Calculated properties

LAK on r²SCAN geometries predicts that an In atom (bonded to 5 O; 3.50 Å from the defect) at interstitial H (charge -1; as a hydroxyl; nearest metals Ga at 2.4 Å, Ga at 2.6 Å, Zn at 2.9 Å, In at 2.9 Å and Zn at 3.0 Å) in amorphous InGaZnO4 (a-InGaZnO4) (remark: such values missed their lab check, which had only other elements; a learned potential made the glass; it may ionize in a larger cell; metals trap two of the electrons, and in HSE06 such forms are almost never as stable as charge +1; includes a lasting rearrangement of the glass) has a ¹¹⁵In nuclear quadrupole coupling constant (C_Q) of 75 MHz.